NbFe4Rh in F-43m, spins up-up-down-down / PBEsol / avg. NN distance r_NN: 2.470 Å
Ag2Ga2SeTe3 in Fmm2 / PET-MAD-S 1.6 (machine-learned potential) (remark: without LO-TO splitting) / top zone-centre optical mode: 259 1/cm
Co2Nb in P63/mmc, no. 194, under uniaxial strain of -0.5% in the [0001] direction / PBEsol / theoretical bandgap energy: 0.00 eV; vs experiment: unstrained Co2Nb (MgCu2 type, Fd-3m): band gap = 0 eV (a metal, no gap)
Al5Ir3Co3Ge in Cmm2, no. 35 / rSCAN / theoretical bandgap energy: 0.00 eV